First-principles data

At the r2SCAN level, V_O near the Al2O3/In0.5Ga0.5As(001) interface (As-terminated In0.5Ga0.5As) (1.3 Å into the amorphous Al2O3 from interface 2, the lower As-terminated (001) face of In0.5Ga0.5As against Al2O3, at a site bonded to 3 Al) (remark: one site in one model; includes a wider rearrangement of the stack; not converged with the cell's size; a lower structure may be missing; the same calculation in HSE06 missed its lab check) shows a +2/0 trap level above the In0.5Ga0.5As valence band edge of 0.10 eV.
At the r2SCAN level, an As vacancy near the interface of In0.5Ga0.5As strained in-plane to the InP(001) lattice (3.7 Å into the In0.5Ga0.5As from interface 1, at a site bonded to 2 Ga + 2 In) (remark: one site in one model; one charge is only metastable; the same calculation in HSE06 missed its lab check) shows a +3/+1 trap level above the In0.5Ga0.5As valence band edge of -0.48 eV and a +1/0 trap level above the In0.5Ga0.5As valence band edge of 0.52 eV.